Q: What does r²SCAN give for Re on Mo's site in 2H-MoS2 (P63/mmc) (net spin 0 μB at charge +1 and 1 μB at charge 0) (remark: probably too deep; this method missed its lab check)?
A: The donor level (+/0) above Ev is 0.81 eV and the donor level (+/0) below Ec is 0.18 eV.

Q: What does RPBE on r2SCAN geometries give for Ag impurity in hexagonal Pd2Si (palladium silicide) (P-62m, #189) (element-rich limits at μi = μi(pure element) or where a vacancy formation energy reaches zero, other compounds neglected) (remark: not checked against measurements; this route is in doubt)?
A: The Pd-rich equilibrium activation enthalpy of interstitial diffusion, with its most stable site as the zero of energy is 4.07 eV and the Si-rich equilibrium activation enthalpy of interstitial diffusion, with its most stable site as the zero of energy is 3.87 eV.

Task: estimate the HSE06 at r2SCAN's lattice result for the Mg(Si)–C(i) pair in 4H-silicon carbide (4H polytype, charge +1, Cs symmetry, local vibrational mode: the 3rd highest of 8, mostly of atoms other than the defect's C and Mg) (remark: may lie within the host's longitudinal optical band).
Answer: harmonic vibrational frequency 987 cm⁻¹

Task: estimate the PBEsol ΔSCF on HSE06 geometries result for a Ga atom (bonded to 4 O at 1.83 to 1.94 Å; 2.8 Å from the defect's centre; 4.4 Å into the amorphous InGaZn4O7 from the interface) at an O vacancy (charge +2; 2.7 Å into the amorphous InGaZn4O7 from the interface) in a stack of amorphous HfO2 on amorphous InGaZn4O7 (remark: atoms' shifts narrowly missed their lab check; one small model of the interface; includes a wider rearrangement of the stack).
Answer: Ga 2p core-level shift (CLS) referenced to the same atom in the defect-free cell 0.23 eV, initial-state term of ΔEB(Ga 2p) relative to the same atom in the defect-free model 0.28 eV and final-state contribution to the Ga 2p core-level shift relative to the same atom without the defect -0.05 eV

Task: estimate the RPBE//r2SCAN+rVV10 result for the etch step (*N)2(*NH)SiH + HF(g) + H2O(g) → (*N)2SiHF···*NH2 + H2O(g) (HF adding across the Si-N back bond (to *NH), with H2O as the proton's relay) on (0001)-oriented β-Si3N4 covered by NH2 and NH species at respective areal densities of 6.0 and 6.0 per nm² (simulation cell of 1.50 nm²) (remark: r2SCAN+rVV10 missed its lab check on barriers).
Answer: E(TS) − E(adsorbed reactants) 1.22 eV and max(E_later − E_earlier) over all pairs of states on the reaction pathway, desorption included 1.22 eV

Q: What does r2SCAN+rVV10//rev-vdW-DF2 give for the reaction Al(N(CH3)2)2* + CuI* → Al(N(CH3)2)2I* + Cu* on Al/Cu-terminated θ-CuAl2(101) (remark: this method puts whole depositions too far uphill)?
A: The reaction energy E_rxn, non-interacting separate adsorbates is -0.28 eV.

Task: estimate the LAK on r2SCAN geometries result for rutile GeO2 (P42/mnm) with Nb on 6.25% of the Ge sites (2.2×10²¹ cm⁻³) (periodic array of neutral dopants, at the undoped r2SCAN lattice, no spin-orbit coupling) (remark: not checked against measurements).
Answer: theoretical mean energy of the majority-spin in-gap impurity band above the valence band maximum 2.43 eV, theoretical in-gap impurity band minimum above the VBM (majority spin) 2.32 eV, theoretical top of the spin-up (majority) in-gap impurity band, referenced to the valence band top 2.50 eV, proportion of majority-spin in-gap impurity band states occupied by electrons 100 %, Nb-projected weight of the in-gap impurity band (majority spin) 80 % and total projected weight on Nb's neighbors of the in-gap impurity states in the majority spin channel 5 %

Q: What does r²SCAN give for S on Si's site at the 90° Shockley partial in Si (Fd-3m) (Burgers vector 1/6⟨112⟩, line along ⟨110⟩, glide plane (111), core structure: glide set, with the single-period reconstruction, one defect per 15.4 Å of line) (remark: this method missed its lab check; the clean core has a lower form, which was corrected for)?
A: The segregation energy from the bulk (charge state +1) to the dislocation core (charge state 0), Fermi level at mid-gap, sign chosen so that positive means attraction is 1.47 eV, the defect–dislocation interaction energy at defect charge q = +1, with attraction counted as positive is 1.26 eV and the defect–dislocation interaction energy at defect charge q = 0, with attraction counted as positive is 1.66 eV.

Task: estimate the r2SCAN + harmonic transition-state theory result for a Si dangling bond (backed by three Si, a model of the Pb1 centre) near the interface of SiO2 on Si(001) (model 2) (1.1 Å into the Si from interface 2, total charge 0, reaction: Si• + H2O → Si-OH + H) (remark: one path at one site in one model; the released atom ends up bonded, not free; only H's modes are counted; no tunnelling; not checked against measurements).
Answer: forward H/D kinetic isotope effect at 125 °C 6.4, forward H/D kinetic isotope effect at 400 °C 3.1, kr,H/kr,D at 125 °C 2.0 and kr,H/kr,D at 400 °C 1.7

Task: estimate the transition-state theory with Eckart tunneling on PBE0-D3(BJ)//ωB97X-D3(BJ) result for gas-phase ligand exchange between InCl3 and BBr3 to form InBrCl2 and BBr2Cl (remark: not checked against measurements; overstated, as the saddle lies below the reactants).
Answer: common logarithm of the high-pressure limiting rate coefficient in cm³ molecule⁻¹ s⁻¹ at 100 °C -11.8, common logarithm of the high-pressure limiting rate coefficient in cm³ molecule⁻¹ s⁻¹ at 200 °C -12.4, common logarithm of the high-pressure limiting rate coefficient in cm³ molecule⁻¹ s⁻¹ at 300 °C -12.8 and common logarithm of the high-pressure limiting rate coefficient in cm³ molecule⁻¹ s⁻¹ at 400 °C -13.1

Q: What does HSE06 give for interstitial O near the interface of SiO2 on the polar faces of 4H-SiC (2.2 Å into the 4H-SiC from interface 2, the C face, (000-1), of 4H-SiC against SiO2, bonded to 3 Si at charge +2, bonded to 1 C + 2 Si at charge -2) (remark: one site in one model; involves a charge that breaks a bond of the interface's own; this method missed its lab check; includes rebonding)?
A: The ΔQ between the relaxed geometries of charge states 0 and -2 is 15.5 amu^½ Å.

Q: What does optB88-vdW//PBE0-D3(BJ) give for the gas-phase reaction CH2CCHCHCHCCH → CHCCHCCHCCH + H2 (remark: the same calculation in ωB97M-V missed its lab check on main-group barriers)?
A: The activation enthalpy of an individual reaction step at 298 K is 327.9 kJ mol⁻¹.

Q: What does RPBE on r2SCAN geometries give for a recoil event initiated on the selenium sublattice of WSe2 (tungsten diselenide) (2H polytype, coordinated by 3 W, 150-atom supercell, T = 0 K, r2SCAN+rVV10 lattice parameters, recoil direction about 3° from [000-1] and 128° from the direction to a bonded neighbor, impact parameter 0.2 Å with the W atom 4.9 Å ahead, single trajectory at a recoil energy of 46.9 eV) (remark: not checked against measurements; run without spin, though a magnetic state lies lower)?
A: The stored energy of the relaxed damage is 8.09 eV.

Q: What does harmonic transition-state theory on r2SCAN+rVV10//rev-vdW-DF2 give for the reaction of adsorbed Ti(CH3)Cl3 with adsorbed H to form adsorbed TiCl3 and adsorbed CH4 on the Al-terminated (110) facet of Al3Ti (remark: the same calculation in rev-vdW-DF2 missed its lab check on barriers; may include the slab's own magnetism; the barrier may be far too high, as the path may not begin at the reactant's lowest pose)?
A: The log10 of the site-normalized backward rate constant in s⁻¹ at unit coverages, 300 °C is 0.3.

Q: What does r2SCAN+rVV10 give for bare NbN(100) following hydrogen adsorption, 10.3 × 10¹⁴ cm⁻² H added (surface area of 0.78 nm² per cell) (remark: a rebuilt layer, which a real surface needn't reach)?
A: The avg. Bader partial charge prior to modification, surface Nb binding 1 added H is 1.78 e, the mean net atomic charge (Bader) after modification, surface Nb with 1 added H neighbours is 1.78 e, the starting mean length of the surviving Nb–N back bonds at surface Nb to which 1 added H will be bonded is 2.195 angstrom and the average length of the unbroken Nb–N back bonds after surface modification, for surface Nb atoms with 1 added H attached is 2.206 angstrom.

Q: What does r2SCAN molecular dynamics give for one impact of a neutral 25 eV Ar atom on α-quartz SiO2(0001) with a geminal silanol density of 9.7 nm⁻² (normal impact, line of incidence missing the top O by 1.53 Å and the H 0.1 Å below the top by 1.77 Å, substrate at 0 K, z measured downward from the highest host atom, z < 0 above) (remark: the total energy wasn't well conserved; one trajectory, not a mean)?
A: The potential energy change at 289.4 fs is 8.37 eV and the potential energy change at 329.9 fs is 7.23 eV.

Task: estimate the PBE0-D3(BJ)/SMD//B3LYP-D4 result for Si–N bond cleavage in Si(OH)3-NHSi(OH)3 (a silicon nitride cluster model) by OH⁻ with N(CH3)4⁺ in aqueous solution (microsolvated by 3 additional H2O, c(preassociated etchant) = 1 mol/L, associative path) (remark: this method missed its lab check).
Answer: Gibbs energy ΔG of the post-reactive complex relative to the reactants at infinite separation (25 °C) -71.3 kJ mol⁻¹

Q: What does PBEsol on r2SCAN+rVV10 geometries give for perovskite SrZrO3 with 2 Ta for Zr and 1 Sr vacancy in 8 formula units (lowest arrangement found, stress-free, space group P1, pseudocubic axes a ≤ b ≤ c) (remark: this method missed its lab check)?
A: The electronic dielectric constant along a is 4.72, the high-frequency dielectric constant along b is 4.70 and the ε^∞_cc is 4.78.

Task: estimate the ωB97X-D3(BJ) result for the reactant adduct in the vapor-phase ligand-exchange step Mo(CH3)Cl3 + Al(CH3)3 → Mo(CH3)2Cl2 + Al(CH3)2Cl (triplet multiplicity).
Answer: relative entropy at 298 K and 1 bar (vs. separated reactants) -181.4 J/(mol K), Hirshfeld charge of the first reactant fragment 0.16 e and total spin population on the atoms of the first reactant 1.92

Q: What does ωB97M-V/C-PCM//B3LYP-D4 give for cleavage of the Si-C bond in Si(OH)3-C6H5 by aqueous OH⁻, a cluster model for as-deposited and plasma-treated low-k dielectrics (extra explicit waters: 3, etchant: 1 M, mechanism: associative) (remark: this method missed its lab check; B3LYP-D4 and ωB97M-V disagree, so the saddle may be misplaced)?
A: The Gibbs free energy of activation ΔG‡ at 25 °C for the greatest climb from the reactants or any previously reached minimum is 109.8 kJ mol⁻¹ and the log10 of the reaction rate per bond in 1/s from the Eyring equation at 25 °C with 1 M etchant is -6.4.

Task: estimate the r2SCAN + T-matrix and Boltzmann transport result for Zr on Zn's site in ZnInGaO4 (R3m) (ordered model, charge +2, no free-carrier scattering, 1e20 defects/cm³) (remark: this method missed its lab check on dopants that give free carriers; the defect's scattering is probably a little low; the real, disordered material conducts heat much less well).
Answer: mode-averaged phonon-defect scattering rate at 1.5 THz with only the interatomic force constants (IFCs) perturbed 1.4 ns⁻¹ and mode-averaged phonon-defect scattering rate at 2 THz with only the interatomic force constants (IFCs) perturbed 6.8 ns⁻¹

Q: What does HSE06 ΔSCF on r2SCAN geometries give for a hydroxyl's O at an O vacancy holding two H (charge +2) in amorphous Ga-Zn oxide (Ga:Zn = 1:5) (remark: a learned potential made the glass; some sites include a lasting rearrangement of the glass)?
A: The 1σ of the O 1s CLS (N = 7 sites) is 0.38 eV.

Task: estimate the LAK on r2SCAN geometries result for an In atom (with a share of the trapped electrons; neighbours O at 2.14, 2.20 and 2.21 Å; nearest metal Zn at 2.57 Å; 1.72 Å from the defect) at an O vacancy holding one H (charge -1; as H on metal; the missing O was bonded to 1 In, 1 Ga and 2 Zn; nearest metals In at 1.7 Å, Zn at 2.1 Å, Zn at 2.2 Å, Ga at 2.6 Å and Ga at 3.5 Å) in a-In–Ga–Zn–O with cation ratio In:Ga:Zn = 1:1:2 (remark: such values missed their lab check, which had only other elements; a learned potential made the glass; metals trap two of the electrons, and in HSE06 such forms are almost never as stable as charge +1).
Answer: quadrupole coupling constant C_Q of ¹¹⁵In -402 MHz and electric field gradient asymmetry parameter 0.56

Task: estimate the RPBE ΔSCF on r2SCAN+rVV10 geometries result for a C atom (bonded to H and 2 C, and to 2 Mo of the surface; one of 3 alike) of intact adsorbed MgCp2 on bare Mo(110) surface (surface coverage 0.89 nm⁻²) (remark: its lab check passed, but had no case like this; partly dissociated, with a bond stretched by over 18%).
Answer: BE(C 1s) relative to the Fermi edge with single-line experimental calibration 284.16 eV

Task: estimate the HSE06 result for the Hf(Al)–Y(Al) pair in α-aluminum oxide (R-3c, #167) (most favourable atomic arrangement for each defect charge) (remark: not checked against measurements).
Answer: P_min (q = +1, EF at VBM), lowest principal value of the elastic dipole tensor Pij (P > 0 for expansion) 32.2 eV, median eigenvalue of Pij for q = +1 and EF = Ev (positive = lattice expansion) 39.8 eV and highest principal component of the elastic dipole tensor, P_max (charge state +1, Fermi level at the valence band maximum, positive for expansion of the host) 39.8 eV

Task: estimate the B3LYP-D4/C-PCM result for the second transition state for Al–O bond cleavage in Al(OH)2(H2O)-OAl(OH)2(H2O) (Al2O3 cluster model) by H3PO4 in aqueous solution (3 further explicit waters, etchant at 1 mol/L, a path on which the metal first binds the new group; at this point: Al-O breaks).
Answer: magnitude of the imaginary wavenumber 80 cm⁻¹

Task: estimate the optB86b-vdW on r2SCAN geometries result for Na diffusion via vacancies in orthorhombic RhSi (rhodium silicide) (Pnma, #62) (replacing silicon, paired with a silicon vacancy, b the shortest and c the longest axis) (remark: the same calculation in r2SCAN missed its lab check).
Answer: activation energy of diffusion at a fixed vacancy concentration 0.65 eV

Q: What does HSE06 give for a V_O filled by one H in amorphous In-Hf-O, In:Hf = 5:1 (per-site values, averaged) (remark: a learned potential made the glass; not checked against measurements; in r2SCAN it would probably ionise first at some sites)?
A: The ΔE‡ of the lowest-barrier hop from H on metal to hydroxyl, defect charge +1 is 1.23 eV and the ΔE‡ of the lowest-barrier H hop among metals, defect charge +1 is 1.19 eV.

Q: What does DD-PBE0 on HSE06 geometries give for Si on Hf's site next to interstitial H in HfSiO4 (I41/amd) (charge +2, spin 1/2, about C1 symmetry, nucleus: Si with 5 O at 1.68 to 1.92 Å and 1 Si at 2.51 Å, part of the defect, 3.18 Å from the atom with the most spin)?
A: The integrated spin magnetization in the atom's Voronoi volume is -0.002 electrons.

Task: estimate the r2SCAN+rVV10 result for a C atom (in C2H6N; bonded to 3 H and N; one of 2 alike) of the adsorbed product of the step Ti(NMe2)4 → Ti(NMe2)3* + NMe2* on 0.5 ML O(3-fold hollow)/W(110)-(2×1) (surface coverage 0.88 nm⁻²) (remark: the product may have lower forms).
Answer: d_min(C–H) 1.09 angstrom, longest C–H bond length 1.10 angstrom, interatomic distance between bonded C and N atoms 1.48 angstrom and height above the topmost non-hydrogen atom of the adsorbate-free surface 1.7 angstrom

Task: estimate the HISS result for Co on Ge's site in rutile GeO2 (P42/mnm) (net spin 2 μB at charge -1 and 3 μB at charge -2, in a metastable form at charge -1) (remark: a lower electronic state was found).
Answer: mass-weighted atomic displacement between the relaxed -1 and -2 charge states 1.27 amu^½ Å and maximum atomic displacement between charge states -1 and -2 0.13 angstrom

Task: estimate the HISS result for the Pb(Zn) defect in zincblende zinc selenide (F-43m, #216) (total spin moment of 1 μB in the +1 charge state and 0 μB in the 0 charge state) (remark: this method missed its lab check).
Answer: donor level (+/0) above Ev 1.12 eV and donor level (+/0) below Ec 1.75 eV